First-principles data

Calculations on Ag on Al's site in wurtzite AlN (space group P63mc) with r²SCAN with HSE06 band edges (remark: less sure for a partly filled d or f shell; the host's gap may be too narrow) yield an ε(0/+1) − E_v of 1.26 eV, an E_c − ε(0/+1) of 4.34 eV, an ε(-1/0) − E_v of 1.95 eV, an E_c − ε(-1/0) of 3.65 eV, an ε(-2/-1) − E_v of 2.74 eV and an E_c − ε(-2/-1) of 2.85 eV.

Calculations on Si replacing S in hawleyite (CdS) with r²SCAN with HSE06 band edges (remark: an unsure finite-size correction) yield an ε(+2/+4) − E_v of 0.73 eV and an E_c − ε(+2/+4) of 1.38 eV.

Calculations on Ag at an interstitial site in baddeleyite-type HfO2 (net spin 0 μB at charge +3 and 1 μB at charge +2) with HISS (remark: this method missed its lab check) yield an ε(+2/+3) − E_v of 1.46 eV and an E_c − ε(+2/+3) of 5.11 eV.

Calculations on the complex formed by a substitutional C dopant and a substitutional Au dopant in Si-I (net spin 1 μB at charge 0 and 2 μB at charge -1) with DD-r²SCAN (remark: the spin is unsure) yield an ε(-1/0) − E_v of 0.57 eV and an E_c − ε(-1/0) of 0.57 eV.

With HSE06 + a hydrogenic model with r²SCAN's band mass, we obtain for P replacing Si in 4H-SiC (on the 2a site with 4 C neighbours at a mean 1.88 Å) (remark: the host's gap may be too narrow; this method missed its lab check) an ε(0/+1) − E_v of 3.09 eV and an E_c − ε(0/+1) of 0.05 eV. In experiments on SiC (4H, P63mc), the defect level below the conduction band is 60 meV, or 0.06 eV (for P, donor, hexagonal site) and the defect level below the conduction band is 60 meV, or 0.06 eV (for P, donor, hexagonal Si site).

Calculations on the complex formed by H at an interstitial site and P replacing Si in β-Si3N4 (space group P6_3/m) (net spin 0 μB at charge +2 and 1 μB at charge +1, in a metastable form at charge +1) with hybrid DFT (HSE06) (remark: one charge is never the lowest (negative U); the pair isn't bound at some charges) yield an ε(+1/+2) − E_v of 4.16 eV and an E_c − ε(+1/+2) of 1.61 eV.

Calculations on an extra Au atom on the surface of free-standing pentagonal monolayer PdS2 with r²SCAN+rVV10 (remark: such values missed their lab check) yield an ε(0/+1) − E_v of -0.09 eV, an E_c − ε(0/+1) of 1.53 eV, an absolute (+1/0) transition level (vacuum level = 0) of -5.85 eV, an ε(-1/0) − E_v of 1.05 eV, an E_c − ε(-1/0) of 0.39 eV and an absolute (0/-1) transition level (vacuum level = 0) of -4.70 eV.

Calculations on In substitutional at the S site of freestanding single-layer 2H-WS2 with dielectric-dependent range-separated hybrid r²SCAN (remark: such values missed their lab check) yield an ε(0/+1) − E_v of 1.11 eV, an E_c − ε(0/+1) of 1.81 eV, an absolute (+1/0) transition level (vacuum level = 0) of -5.32 eV, an ε(-1/0) − E_v of 2.21 eV, an E_c − ε(-1/0) of 0.72 eV and an absolute (0/-1) transition level (vacuum level = 0) of -4.22 eV.

With G0W0@r²SCAN + r²SCAN+rVV10 relaxation energies, we obtain for C replacing Se in 2H-WSe2 (remark: not converged with the cell's size; not checked against measurements) an ε(-1/0) − E_v of 0.83 eV.

Calculations on free-standing single layer of 1T-SnSe2 with one adsorbed aluminum atom with dielectric-dependent range-separated hybrid r²SCAN (remark: a shallow level, mostly set by the cell's size; depends on the cell's size; such values missed their lab check) yield an ε(0/+1) − E_v of 1.60 eV, an E_c − ε(0/+1) of 0.76 eV and an absolute (+1/0) transition level (vacuum level = 0) of -5.45 eV.

With r²SCAN+rVV10 on r²SCAN geometries, we obtain for an added Sr atom in a-SiN:H (H content 20 at.%) (mean over cells' lowest sites) (remark: not checked against measurements; the glass is a bond-switching model; the guest binds to a flaw of the glass in some cells; a charge between them is left out, as it didn't stay on the guest) an ε(0/+2) − E_v of 1.69 eV.

Calculations on Pt at an interstitial site in zinc-blende InAs (space group F-43m) with r²SCAN+rVV10 with HSE06 band edges (remark: a lower state may be missing; spin-orbit coupling matters here, and is left out; less sure for a partly filled d or f shell; this method missed its lab check) yield an ε(0/+1) − E_v of 0.30 eV and an E_c − ε(0/+1) of 0.12 eV.